First-principles data

Formula; Symmetry; Case; Method; Remark; Result; experiment
Gd2Au2Sn; #127; Sn-site Sb, 1/6 substitution; DFT-PBEsol; -; "DOS near E_F (about ±0.4 eV) 1.024 states/eV per atom; near-E_F spin polarization -52.56 %; total spin magnetic moment of the cell 84.77 μB; largest local spin magnetic moment μ_spin 6.965 μB"; -
La6NSe3S2; #12; neutral S interstitial, 36-site supercell; r2SCAN+SOC; -; DOS near E_F (about ±0.4 eV) 0.394 states/eV per atom; -
Sr2AuCu3Sn4; P-4m2; -; DFT-PBEsol; -; DOS near E_F (about ±0.4 eV) 0.417 states/eV per atom; -
rock-salt TaC; Fm-3m; Na substituting for Ta, 1 in 27; mBEEF; -; DOS near E_F (about ±0.4 eV) 0.263 states/eV per atom; -
NiAs-type AlAs; -; As-site S, 16.7% S-doped; DFT (r2SCAN); -; DOS near E_F (about ±0.4 eV) 0.150 states/eV per atom; -
Co5B2Si; #69; neutral B antisite on the Si site, 32-site supercell; DFT-PBEsol; doubtful: it relaxed to a cell whose proportions differ from the given one's by over 8%; "DOS near E_F (about ±0.4 eV) 0.955 states/eV per atom; near-E_F spin polarization -27.72 %; total spin magnetic moment of the cell 9.067 μB; largest local spin magnetic moment μ_spin 0.651 μB"; -
Sc5Ge3; #193; Sc-site Nb (8-fold site), 5% Nb-doped; vdW-DF3-opt1; -; DOS near E_F (about ±0.4 eV) 0.718 states/eV per atom; -
PdNi3Au3In3; P3m1; neutral Au vacancy (next to 3 Au, 3 In and 5 Ni), 30-atom cell; MS-B86bl; -; DOS near E_F (about ±0.4 eV) 0.588 states/eV per atom; -
CuInGe2O6; R3; -; vdW-DF; -; DOS near E_F (about ±0.4 eV) 0.732 states/eV per atom; -
Co2Ga3; #164; -; WC; -; DOS near E_F (about ±0.4 eV) 0.775 states/eV per atom; -
Ca2Zn3InGa4; #21; Ca-site Hf, 1/6 substitution; DFT-PBEsol; -; DOS near E_F (about ±0.4 eV) 0.270 states/eV per atom; -
ordered Zr3In0.5Al0.5; #200; Al-site Ga, 1/4 substitution; DFT (LDA); -; DOS near E_F (about ±0.4 eV) 1.129 states/eV per atom; -
YCo2In; #51; In-site Ag, 1/8 substitution; r2SCAN+rVV10; -; "DOS near E_F (about ±0.4 eV) 0.652 states/eV per atom; near-E_F spin polarization -30.05 %; largest local spin magnetic moment μ_spin 1.936 μB"; -
HfZrMoN3; P-6m2; -; hybrid DFT (HSE06); -; DOS near E_F (about ±0.4 eV) 0.423 states/eV per atom; -
TaNbW2Co12; #25; neutral W vacancy (site 2 of 2), 32-site supercell; DFT-PBEsol; -; "DOS near E_F (about ±0.4 eV) 1.166 states/eV per atom; near-E_F spin polarization -23.41 %; total spin magnetic moment of the cell 13.03 μB; largest local spin magnetic moment μ_spin 1.103 μB"; -
MgHfAs2; #160; -; DFT-PBEsol; -; DOS near E_F (about ±0.4 eV) 0.256 states/eV per atom; -
L12 FePd3; #221; -; hybrid DFT (HSE06); -; "DOS near E_F (about ±0.4 eV) 0.397 states/eV per atom; near-E_F spin polarization -29.81 %; largest local spin magnetic moment μ_spin 3.842 μB"; ordered moment = 2.7 μB (Cu3Au type, for Fe)
Ta4SnC2As; #187; Ta-site Zr (site 1 of 2), 1/16 substitution; vdW-DF3-opt2; -; DOS near E_F (about ±0.4 eV) 0.397 states/eV per atom; -
PtPdSe4; #12; -; rev-vdW-DF2; -; DOS near E_F (about ±0.4 eV) 0.292 states/eV per atom; -
In5GeSeS3; #8; -; BEEF-vdW; -; DOS near E_F (about ±0.4 eV) 0.258 states/eV per atom; -
Pu4As3P; Pm-3m; -; DFT (r2SCAN); -; "DOS near E_F (about ±0.4 eV) 1.260 states/eV per atom; near-E_F spin polarization 97.59 %; largest local spin magnetic moment μ_spin 4.794 μB; excess enthalpy over a mechanical mixture of Fm-3m PuAs and Fm-3m PuP -18.79 meV per atom"; -
Ti3Te; Pm-3n; -; DFT (r2SCAN); -; DOS near E_F (about ±0.4 eV) 1.280 states/eV per atom; -
La2SnGe2; P4/mbm; Pb substituting for Sn, 1 in 6; DFT (r2SCAN); -; DOS near E_F (about ±0.4 eV) 0.429 states/eV per atom; -
CaSc2Zn9; #12; Zn-site Au (site 2 of 3), 1/27 substitution; r2SCAN+SOC; -; DOS near E_F (about ±0.4 eV) 0.537 states/eV per atom; -